Computed values

| Formula | System | Theory | Remark | Initial-state O 1s binding-energy shift (relative to its element's mean in the defect-free film) [eV] | Initial-state O 1s binding-energy shift (relative to the same atom without the defect) [eV] |
|---|---|---|---|---|---|
| amorphous InGaZnO4 with a low mass density of 4.75 g cm⁻³ | O atom (bonded to 2 Ga and 1 Zn; 2.93 Å from the defect) at an O vacancy holding one H (charge +1; as H on metal; the missing O was bonded to 2 In and 1 Ga; nearest metals Ga at 1.8 Å, In at 2.3 Å, In at 2.7 Å, Zn at 3.2 Å and In at 3.5 Å) | DFT-r2SCAN | not checked against measurements; a learned potential made the glass; without the cell's charged background, about 0.2 eV higher per unit of positive charge; with the core hole its sign may differ | 0.35 | 0.21 |